Simulation summary

Zr2ZnIn [P4/mmm] / r²SCAN+D3(BJ) / formation energy from the elements -0.37 eV/atom
ordered Hg0.4Zn0.6S0.8Se0.2 [I-4m2], neutral Zn interstitial (Zn_i), vs. pure elements, 30 atoms/cell / optB88-vdW (remark: doubtful: it includes the strain energy of another functional's geometry) / E_f 2.06 eV
MgPb2SSe2 [Imm2], (100)-oriented surface, 4.1 Å thick / DFT-HSE06 / ionisation energy 5.26 eV
ordered Ga1.5Al1.5N2As [P3m1], neutral As-site vacancy (V_As) (next to 3 Al and 1 Ga), vs. pure elements, 36 atoms/cell / DFT-HSE06 (remark: doubtful: it includes the strain energy of another functional's geometry) / E_f -0.67 eV
MgRu2Ge2 [P4/mbm], Pt substituting for Ru, 1 in 12 / DFT-PBEsol / ΔE_sub -0.08 eV
AsS2 [C2], two-dimensional crystal, 2 monolayers / r²SCAN+D3(BJ)-ATM / direction-averaged hole mass mh (harmonic mean) 0.494 m0
MgLa2InN [P4/mmm], substitutional Fe impurity at the Mg site (Fe_Mg), substituted fraction x = 1/6 / DFT-PBEsol / density of states N(E) averaged over approximately EF ± 0.4 eV 0.553 states/eV per atom / spin polarisation in the vicinity of the Fermi level -8.27 % / net μ_spin per cell 2.422 μ_B / maximum spin magnetic moment on a single atom 2.232 μ_B
Sr2PbSnO6 [P21/c], substitutional Sb impurity at the Pb site (Sb_Pb), substituted fraction x = 1/4 / DFT-PBEsol / ΔE_sub -2.03 eV
CaPd2NiGa4 [R-3m], substitutional Co impurity at the Pd site (Co_Pd), substituted fraction x = 1/8 / DFT-PBEsol / density of states N(E) averaged over approximately EF ± 0.4 eV 0.435 states/eV per atom
CsClF6 [R-3], (11-20) surface, 7.9 Å film / DFT-r2SCAN / ionisation energy 8.14 eV
Ca2CuO3 [Immm], substitutional P impurity at the O site (P_O) (next to 2 Cu), substituted fraction x = 1/15 / r²SCAN-L / density of states N(E) averaged over approximately EF ± 0.4 eV 0.210 states/eV per atom
Sc3Pt2 [P-3m1] / DFT (LDA) / density of states N(E) averaged over approximately EF ± 0.2 eV 0.554 states/eV per atom
V2NAs [P63/mmc], (11-20)-oriented surface, 7.6 Å thick / DFT-r2SCAN / average nearest-neighbour interatomic distance 2.087 Å / slab thickness d between the centres of the outermost atoms 7.121 Å / minimum nearest-neighbour distance 1.906 Å
Au3Sb2 [Ibam], substitutional P impurity at the Sb site (P_Sb), 12.5% P doping / vdW-DF-cx / density of states N(E) averaged over approximately EF ± 0.4 eV 0.410 states/eV per atom
Sr4SbBr5 [C2/m], (010)-oriented surface, 4.6 Å thick / r²SCAN+SOC (remark: doubtful: it includes the strain energy of another functional's geometry) / surface energy σ 0.38 J/m2
Ta4NbIr5 [P4/mmm], (110) surface, 8.1 Å film / rev-vdW-DF2 (remark: doubtful) / density of states N(E) averaged over approximately EF ± 0.2 eV 0.924 states/eV per atom
rutile SnO2, substitutional Cu impurity at the Sn site (Cu_Sn), substituted fraction x = 1/8 / MACE-MPA-0 (machine-learned potential) / ΔE_sub 5.34 eV
Fe2CoAl [F-43m] / DFT-r2SCAN / total magnetic moment per atom 1.53 μ_B/atom
Ta2Co2Al [P4/mbm] / SevenNet-0 (machine-learned potential) / mean atomic volume 14.5 Å³ per atom
TaIrAl2 [P4/mmm], Pb substituting for Al, 1 in 16 / DFT (LDA) / density of states N(E) averaged over approximately EF ± 0.4 eV 0.318 states/eV per atom
Sc5HfZn6 [Cmmm], (010)-oriented surface, 14.0 Å thick / DFT-PBEsol / WF 3.87 eV
Nb5Te4 [I4/m], substitutional Zn impurity at the Nb site (Zn_Nb) (12-fold site), substituted fraction x = 1/25 / DFT-r2SCAN / ΔE_sub 0.25 eV
Ba2PN3 [Cmcm], (110)-oriented surface, 5.5 Å thick / DFT-HSE06 / calculated smallest direct gap 1.642 eV
MgNi5P2 [Immm] / DFT-r2SCAN / mean atomic volume 12.1 Å³ per atom